{"compound": "F on N's site with added H near the interface of SiO2 on the polar faces of GaN", "system": "3.2 Å from the SiO2/Ga-face GaN(0001) interface (interface 1), on the GaN side", "method": "r²SCAN", "remark": "one site in one model; not checked against measurements", "dissociation energy to interstitial H 4.8 Å inside the GaN, Fermi level at the middle of the GaN band gap [eV]": 0.60, "dissociation energy to interstitial H 4.8 Å inside the GaN, Fermi level at the bottom of the GaN conduction band [eV]": 1.84}